Computed values

| Crystal | Symmetry | System | Method | Remark | Highest optical phonon frequency at Γ [cm^-1] |
|---|---|---|---|---|---|
| Co2PtCu4 | Imm2, #44 | - | EAM (force field) | without LO-TO splitting | 281 |
| W4Ag | I4/m, #87 | - | GGA-PBEsol | without LO-TO splitting | 196 |
| TiNi4Zn2Ge | P4/mmm, #123 | - | HSE06 hybrid DFT | without LO-TO splitting | 285 |
| C3H9In | P42/n, #86 | - | rVV10 | without LO-TO splitting | 3078 |
| GeSe2 | I-42d, #122 | fixed GeS2 cell | GGA-PBEsol | without LO-TO splitting | 307 |
| HfPtO4 | Cmmm, #65 | relaxed from Cmmm | rev-vdW-DF2 | without LO-TO splitting | 780 |
| PtIr5Al6 | Cmmm, #65 | - | PET-OMat-S (machine-learned potential) | without LO-TO splitting | 414 |
| Na2LaSbSe4 | P2/m, #10 | - | GGA-PBEsol | without LO-TO splitting | 187 |
| C30H32N2O2 | P-1 | at 3 GPa | rVV10 | doubtful: the cell isn't fully relaxed; without LO-TO splitting | 3131 |
| Cd2SnS2Te | P-3m1, #164 | - | PET-OMAD-S (machine-learned potential) | without LO-TO splitting | 210 |
| TiRuO3 | R3c, #161 | - | PET-OMat-S (machine-learned potential) | without LO-TO splitting | 621 |
| Sc2SbTe | R-3m, #166 | - | GGA-PBEsol | without LO-TO splitting | 224 |
| L12 TiPd3 | - | -2.4% (111) biaxial strain | MEAM (force field) | without LO-TO splitting | 286 |
| ErPtO2 | R-3m | - | SevenNet-0 (machine-learned potential) | without LO-TO splitting | 653 |
| AlTi4W5 | P4/mmm, #123 | - | EAM (force field) | doubtful: it relaxed to a cell whose proportions differ from the given one's by over 8%; without LO-TO splitting | 275 |
| C54H58Sn2 | P-1, #2 | - | rVV10 | without LO-TO splitting | 3144 |
| Cs2WI6 | Fm-3m, #225 | - | GGA-PBEsol | without LO-TO splitting | 164 |
| BaPb4Te5 | Immm, #71 | - | PET-MAD-S 1.6 (machine-learned potential) | without LO-TO splitting | 148 |
| CaAg2Se2 | P-3m1 | - | PET-OMAD-S (machine-learned potential) | without LO-TO splitting | 187 |
| SrZnGe2O6 | R-3, #148 | - | GGA-PBEsol | without LO-TO splitting | 635 |
| Cu3AuS2 | R32, #155 | - | SG4 | without LO-TO splitting | 397 |
| PdNi12Ag3 | P4/mmm, #123 | - | PET-OMat-S (machine-learned potential) | without LO-TO splitting | 260 |
| B1 YN | - | -0.8% (110) biaxial strain | r2SCAN meta-GGA | without LO-TO splitting | 229 |
| V6WCr | P4/mmm, #123 | - | SevenNet-l3i5 (machine-learned potential) | without LO-TO splitting | 246 |